Computed values

compound  symmetry  case  theory  remark  result
clean silicon (111) surface with its 2×2 adatom–rest-atom reconstruction  -  C atom (bonded to H and 2 C, and to Si of the surface) of intact adsorbed pyridine, coverage 0.65 per nm²  r2SCAN on r2SCAN+rVV10 geometries  the real surface's full reconstruction is left out  initial-state Bader charge of C (no core hole) -0.41 e; Q_Bader of C (final state, incl. core-hole charge) -1.31 e; ΔN_Bader of the adsorbate (core-hole state minus ground state, overestimates charge transfer) 0.48
perovskite SrHfO3 with 1 Bi for Sr and 1 Na for Sr in 8 formula units  -  lowest arrangement found, stress-free, space group P1, pseudocubic axes a ≤ b ≤ c, single domain at 0 K and fixed strain  r2SCAN+rVV10 with PBEsol's Born charges and ε∞  not checked against measurements; functionals give different space groups; the cell is polar, so this may be a frozen ferroelectric's response; its force constants are noisier than usual  dielectric polarization induced by a c-axis bias of 1 MV/cm of the softer polarity 4.36 μC/cm²; electrostatic energy density stored under a field of 1 MV/cm applied in the softer sense of the c axis 2.42 J/cm³
Si-precovered Rh(211) (3.7 Si per nm²) with adsorbed SiH₃  -  1.07 nm² cell  r2SCAN+rVV10//rev-vdW-DF2  the same calculation in rev-vdW-DF2 missed its lab check on clean surfaces; an adsorbed state may be short-lived; the slab's lower magnetic state isn't used  formation energy ΔEf with respect to gaseous SiH₄ and H₂ -2.79 eV
gaseous Al(iBu)Cl2  -  name: dichloro(isobutyl)aluminium  binary-encounter-Bethe (BEB) theory on G0W0 levels//ωB97X-D3(BJ)  not checked against measurements  peak position of the electron-impact ionization cross section 70 eV
hydroxylated (0001) slab of wurtzite ZnO (bridging OH: 5.6 nm⁻²)  -  C atom (in C3H9O3Sn; bonded to 3 H and O; one of 3 alike) of the adsorbed product of the step O-H* + Sn(OMe)4 → O-Sn(OMe)3* + MeOH, coverage 0.92 per nm²  HSE06 ΔSCF on r2SCAN+rVV10 geometries  not checked against measurements; the slab has an unscreened polarization field; the product may have lower forms  core-level C 1s binding-energy shift (relative to C bonded to 3 H and O in gaseous Sn(OMe)4) -2.55 eV
monoclinic Ga₂O₃  -  gallium-site aluminum next to gallium-site magnesium, charge 0, spin 1/2, on the Ga site with 6 O at a mean 2.00 Å and the Ga site with 6 O at a mean 2.00 Å, about C1 symmetry, nucleus: Mg with 6 O at 1.97 to 2.17 Å, part of the defect, 2.17 Å from the atom with the most spin  hybrid DFT (HSE06)  the isotropic part lacks core polarization  principal value of A(²⁵Mg) with the lowest magnitude 1.28 MHz; principal value of A(²⁵Mg) with the second-largest magnitude 2.06 MHz; largest-magnitude principal value of the ²⁵Mg hyperfine tensor 2.07 MHz
clean monoclinic ZrO₂(001)  -  ordered monolayer of the carboxylic acid C9H18O2 (R-COOH → RCOO* + H*, R = octyl, H* on a surface anion), 2.48 molecules per nm², 2 per cell  rev-vdW-DF2  this kind of calculation missed its lab check; includes a rearrangement of the surface  height of the monolayer's topmost atom above that of the uncoated surface, excluding hydrogen atoms 6.4 angstrom
bare (0001)-oriented ruthenium surface  -  I atom (bonded to Ti, and to Ru of the surface; one of 2 alike) of intact adsorbed TiI4, coverage 0.99 per nm²  r2SCAN+rVV10  partly dissociated, with a bond stretched by over 18%; at best metastable, as a reacted form is lower  bonded I–Ti distance 2.80 angstrom; iodine–ruthenium bond distance to the surface 2.74 angstrom; z − z(top heavy atom of the adsorbate-free surface) 2.8 angstrom
a-In–Ga–Zn–O with cation ratio In:Ga:Zn = 2:1:3  -  O atom (bonded to 1 In and 4 Zn at 1.97 to 2.31 Å), defect-free, quenched sample 3  DFT (r2SCAN)  such values missed their lab check; a learned potential made the glass  ¹⁷O NMR quadrupolar coupling parameter C_Q -1.75 MHz; ηQ 0.63
Ga-Zn-O in the amorphous phase (Ga:Zn at. ratio 5:1)  -  mean spectrum of 8 random O atoms, defect-free, quenched sample 4, 1 eV broadening, energy scale calibrated to ZnO's measured peak  r2SCAN with a full core hole  such values missed their lab check; a learned potential made the glass  oxygen K-edge photoabsorption onset (defined by σ reaching 0.25 Mb) 532.77 eV; centroid energy of the O K-edge absorption spectrum between 528 and 548 eV 538.87 eV; energy of the absorption maximum in the single-peaked O K-edge spectrum 534.9 eV
single Bi atom adsorbed at a close-packed step of Ni(100)  -  -  transition-state theory on r2SCAN+rVV10 with RPBE's prefactor  this method missed its lab check on barriers; the prefactor is assumed, and may be tenfold off  step-edge exchange rate per path for adatom descent at 25 °C 2.4e-05 s⁻¹; step-edge exchange rate per path for adatom descent at 100 °C 0.057 s⁻¹; step-edge exchange rate per path for adatom descent at 250 °C 410 s⁻¹; step-edge exchange rate per path for adatom descent at 400 °C 56000 s⁻¹
the aqueous cleavage of the B-O bond of BF2-OSi(OH)3 (a cluster model of borosilicate glass) by H2F3⁻  -  3 further explicit waters, etchant at 1 mol/L, associative path  ωB97M-V/C-PCM//B3LYP-D4  this method missed its lab check  Gibbs free energy of association of the separated reactants into the reactant complex at 25 °C 5.6 kJ mol⁻¹; relative Gibbs energy of intermediate 1 (adduct, 25 °C, separated reactants = 0) -29.4 kJ mol⁻¹; Gibbs energy ΔG of the 2nd intermediate (addition complex) relative to the infinitely separated reactants at 25 °C -11.7 kJ mol⁻¹; Gibbs energy of the third transition state relative to the separated reactants (B-F forms and B-O breaks, 25 °C) 26.4 kJ/mol; G_rel of the product complex (25 °C, reference: infinitely separated reactants) -71.3 kJ mol⁻¹
tetragonal ordered Ga₀.₅Al₀.₅Sb  P4̄m2, #115  gallium-site scandium, an ordered alloy  r2SCAN+rVV10  -  net atomic charge of Sc from Bader analysis, defect charge state 0 1.58 e
gallium vacancy in the vicinity of the interface between a pseudomorphic Al₀.₂₅Ga₀.₇₅N layer and GaN(0001)  -  1.6 Å into the Al0.25Ga0.75N from interface 1, the Ga face, (0001), of GaN against Al0.25Ga0.75N, at a site bonded to 4 N  hybrid DFT (HSE06)  one site in one model; this method missed its lab check  defect transition level (0/-1) above EV of GaN 1.38 eV; (0/-1) charge transition level below the CBM of GaN 1.83 eV; defect transition level (0/-1) above EV of Al₀.₂₅Ga₀.₇₅N 1.59 eV; (0/-1) charge transition level below the CBM of Al₀.₂₅Ga₀.₇₅N 2.13 eV; defect transition level (-1/-2) above EV of GaN 1.73 eV; (-1/-2) charge transition level below the CBM of GaN 1.48 eV
a-In–Ga–Zn–O with cation ratio In:Ga:Zn = 5:1:6  -  O atom (bonded to 3 In and 1 Zn; 3.53 Å from the defect) at an O vacancy with one H 2.7 Å away (charge -1; as H on metal; the missing O was bonded to 1 In, 1 Ga and 1 Zn; the metals nearest to the vacant site are Ga at 1.6 Å, Zn at 1.7 Å, In at 2.3 Å, Zn at 3.2 Å and Zn at 3.7 Å)  LAK on r2SCAN geometries  such values missed their lab check; a learned potential made the glass; it may ionize in a larger cell; metals trap two of the electrons, and in HSE06 such forms are almost never as stable as charge +1  ¹⁷O NMR quadrupolar coupling parameter C_Q 2.93 MHz
product complex of the gas-phase protolysis Ru(CH2CHCH2)2(cod) + CH3OH → Ru(CH2CHCH2)(CH3O)(cod) + CH3CHCH2  -  singlet; cod: 1,5-cyclooctadiene  ωB97X-D3(BJ)  -  scissile Ru–C bond distance 2.40 angstrom; MBO of the Ru–C bond that breaks in the reaction 0.82; scissile H–O bond distance 3.58 angstrom; MBO of the H–O bond that breaks in the reaction 0.00; Ru-O internuclear distance for the bond formed in going from reactants to products 2.07 angstrom; Ru-O Mayer bond order (bond formed by the reaction) 0.57